hexagonal BP in P63/mmc, #194 | GFN1-xTB (tight binding) | isotropic shear modulus μ (Hill approximation): 39.03 GPa | aggregate Young's modulus Y (VRH): 100.1 GPa | second-order elastic constant C11: 414.6 GPa | second-order elastic constant C12: 159.8 GPa | second-order elastic constant C13: 2.53 GPa; vs experiment: BP (F-43m): shear modulus 136 GPa, Young's modulus 324 GPa
orthorhombic CdZnSiTe4 in Ama2, #40 | PET-OMat-S (machine-learned potential) | formation energy per atom: -0.3 eV/atom
WTaS2Se2 in P3m1 | PBE+D3(BJ) | formation energy per atom: -0.9 eV/atom
SrCaHf2O6 in P4/mmm | PBEsol | crystallographic density Dx: 7.104 g cm⁻³ | average nearest-neighbor distance ⟨dNN⟩: 2.203 angstrom | length of lattice vector a: 4.079 angstrom | length of lattice vector c: 8.157 angstrom | average of the 6 shortest interatomic distances from the Hf site: 2.039 angstrom
K2MgF4 in I4/mmm | PBE | crystallographic density Dx: 2.735 g cm⁻³ | average nearest-neighbor distance ⟨dNN⟩: 2.205 angstrom | length of lattice vector a: 4.032 angstrom | length of lattice vector c: 13.33 angstrom | average of the 6 shortest interatomic distances from the Mg site: 2.020 angstrom; vs experiment: density 2.88 g/cm³ (pycnometry), a = 3.955 Å (X-ray diffraction)
monoclinic BiSb in P2/m, #10 | PBEsol | volume: 32 Å³/atom
AgLu2Ge2 in P4/mbm | PBEsol | volume: 20 Å³/atom
orthorhombic CdZnSn2Sb4 in Fmm2, #42 | PBE | configurational energy (I-4 ordering taken as zero): 6.593 meV/atom